- CN₄Si₂ (Aea2, No. 41), C-site Ti (Ti_C), at the chemical potentials of the host's decomposition phases: r2SCAN with HSE06 band edges E_form (EF at midgap) 3.89 eV
- Mg₄SSe₂Te (P4̄m2, No. 115), Se on the S site (Se_S), under the most favorable growth conditions for the defect: r2SCAN+rVV10 with HSE06 band edges (remark: Its formation energy is below zero at every Fermi level, so either the crystal takes up this defect in bulk, or a competing phase that would limit it isn't listed) E_form (EF at midgap) -0.16 eV
- BaN₈Si₆ (Imm2, No. 44), N-site P (P_N), Wyckoff position 4c at (0.22, 0, 0.54), growth conditions giving the defect its lowest formation energy: r2SCAN with HSE06 band edges (remark: further charges may be stable) E_form (EF at midgap) 2.11 eV
- PtSi3P2 (P1), O on P's site, site 1a at 0.94 0.56 0.6, in the growth that favours it most: r2SCAN with HSE06 band edges E_form (EF at midgap) 2.45 eV
- calcite-type ScBO3 (R-3c), F on O's site, in the growth that favours it most: r2SCAN with HSE06 band edges E_form (EF at midgap) 0.18 eV
- AlGa₂Sb₃ (I4̄m2, No. 119), missing Ga atom (v_Ga), under the most favorable growth conditions for the defect: r2SCAN+rVV10 with HSE06 band edges E_form (EF at midgap) 1.63 eV
- BeCs₂F₄ (P2₁/c, No. 14), missing F atom (v_F), Wyck. 4e, frac. coords 0.03 0.66 0.42, defect's lowest-energy growth limit: r2SCAN with HSE06 band edges E_form (EF at midgap) -1.51 eV
- InSbSe (Cm, No. 8), Se-site Cl (Cl_Se), 2a site, fractional coordinates 0.89, 0, 0.22, growth limit where the defect forms most readily: r2SCAN+rVV10 with HSE06 band edges E_form (EF at midgap) 0.74 eV
- Bi25GaO39 (P1), interstitial H, in the growth that favours it most: r2SCAN with HSE06 band edges E_form (EF at midgap) 0.33 eV
- C₈H₆Cl₂O₄ (Pnma, No. 62), O-site S (S_O), Wyckoff 8d, x = 0.1, y = 0.1, z = 0.12, at equilibrium with the competing phases the host would decompose into: r2SCAN+rVV10 with HSE06 band edges (remark: Its formation energy is below zero at every Fermi level, so either the crystal takes up this defect in bulk, or a competing phase that would limit it isn't listed) E_form (EF at midgap) -0.39 eV
- AgVO₃·H₂O (Pnma, No. 62), O-site F (F_O), Wyckoff position 4c at (0.45, 0.25, 0.84), growth conditions giving the defect its lowest formation energy: r2SCAN+rVV10 with HSE06 band edges (remark: further charges may be stable) E_form (EF at midgap) 0.41 eV
- Cu₆NbSe₈Ta (F4̄3m, No. 216), Cu-site Mg (Mg_Cu), under the most favorable growth conditions for the defect: r2SCAN with HSE06 band edges (remark: further charges may be stable) E_form (EF at midgap) 1.48 eV
- NdO₆Sr₂Ta (P2₁/c, No. 14), missing Nd atom (v_Nd), under the most favorable growth conditions for the defect: r2SCAN with HSE06 band edges E_form (EF at midgap) 0.62 eV
- HgCd2SeS2 (Cmc21), V on Cd's site, in the growth that favours it most: r2SCAN+rVV10 with HSE06 band edges (remark: further charges may be stable) E_form (EF at midgap) 0.57 eV
- BeTe₄Zn₃ (P4̄3m, No. 215), interstitial Te (Teᵢ), under the most favorable growth conditions for the defect: r2SCAN+rVV10 with HSE06 band edges E_form (EF at midgap) 2.79 eV
- O₃SrTi (Imma, No. 74), H interstitial defect (Hᵢ), under the most favorable growth conditions for the defect: r2SCAN with HSE06 band edges (remark: By its imaginary polar vibration the perfect crystal would distort at 0 K, and these numbers are for the undistorted form) E_form (EF at midgap) 0.48 eV
- Br₅Cs₂Rb₃ (C2/m, No. 12), Br-site O (O_Br), 4i site, fractional coordinates 0.21, 0, 0.3, growth regime where this defect forms most readily: r2SCAN+rVV10 with HSE06 band edges E_form (EF at midgap) 0.79 eV
- hexagonal Ga₂S₃, Ga-site Mg (Mg_Ga), 6a site, fractional coordinates 0.01, 0.33, 0, growth limit where the defect forms most readily: r2SCAN with HSE06 band edges E_form (EF at midgap) 0.40 eV
- CdCu₂GeS₂Se₂ (Fmm2, No. 42), missing S atom (v_S), under the most favorable growth conditions for the defect: r2SCAN with HSE06 band edges (remark: further charges may be stable) E_form (EF at midgap) 1.47 eV
- PaRbS₃ (Pm3̄m, No. 221), H interstitial defect (Hᵢ), under the most favorable growth conditions for the defect: r2SCAN+rVV10 with HSE06 band edges E_form (EF at midgap) 1.24 eV
- Ag2CdGeTe3Se (Cm), Pr on Cd's site, in the growth that favours it most: r2SCAN+rVV10 with HSE06 band edges E_form (EF at midgap) 1.64 eV
- Ge₃O₈Sn (Immm, No. 71), missing Ge atom (v_Ge), 2b (0 0.5 0.5), allowed μi giving the lowest defect E_form: r2SCAN with HSE06 band edges (remark: further charges may be stable) E_form (EF at midgap) 8.05 eV
- AgBaSe₃Y (Cmcm, No. 63), Ba on the Ag site (Ba_Ag), under the most favorable growth conditions for the defect: r2SCAN+rVV10 with HSE06 band edges E_form (EF at midgap) 4.34 eV
- Ca₂P₂S₆ (P2₁/c, No. 14), S-site N (N_S), Wyck. 4e, frac. coords 0.08 0.19 0.93, defect's lowest-energy growth limit: r2SCAN with HSE06 band edges E_form (EF at midgap) 1.60 eV
- Cd₄S₃Se (R3m, No. 160), S-site F (F_S), 3a site, fractional coordinates 0, 0, 0.56, growth limit where the defect forms most readily: r2SCAN+rVV10 with HSE06 band edges E_form (EF at midgap) 0.64 eV
- InPSZn (R3m, No. 160), missing Zn atom (v_Zn), under the most favorable growth conditions for the defect: r2SCAN with HSE06 band edges (remark: further charges may be stable) E_form (EF at midgap) 1.19 eV
- O₄SiZn₂-II, Zn-site Co (Co_Zn), under the most favorable growth conditions for the defect: r2SCAN with HSE06 band edges E_form (EF at midgap) 0.16 eV
- Al2(CN2)3 (R-3c), Be on Al's site, in equilibrium with the phases into which the crystal would decompose: r2SCAN with HSE06 band edges (remark: further charges may be stable) E_form (EF at midgap) 1.75 eV
- Rb₂S₄SrTh (P2/m, No. 10), Sr-site La (La_Sr), under the most favorable growth conditions for the defect: r2SCAN+rVV10 with HSE06 band edges (remark: further charges may be stable) E_form (EF at midgap) -1.19 eV
- CdS₂Zn (Pmc2₁, No. 26), Cd-site Li (Li_Cd), under the most favorable growth conditions for the defect: r2SCAN with HSE06 band edges E_form (EF at midgap) 0.09 eV
- zinc-blende InSb (F4̄3m, No. 216), In-site Mg (Mg_In), under the most favorable growth conditions for the defect: r2SCAN+rVV10 with HSE06 band edges E_form (EF at midgap) 0.41 eV
- GeMg₆O₈ (Fm3̄m, No. 225), Ge on the Mg site (Ge_Mg), under the most favorable growth conditions for the defect: r2SCAN with HSE06 band edges (remark: further charges may be stable) E_form (EF at midgap) 1.23 eV